At the DFT-PBEsol level, CsK4Cl5 (Immm) shows a mean atomic volume of 32.7 A^3/atom.